Simulation summary

monoclinic Ga2BAlN3As in Pm, No. 6; vdW-DF-cx (remark: doubtful: it includes the strain energy of another functional's geometry); Ga3AlN3As–B3AlN3As mixing energy (Pm endmembers as reference): -98.44 meV per atom
monoclinic GaB2AlN3As in Pm, No. 6; vdW-DF-cx (remark: doubtful: it includes the strain energy of another functional's geometry); Ga3AlN3As–B3AlN3As mixing energy (Pm endmembers as reference): 89.26 meV per atom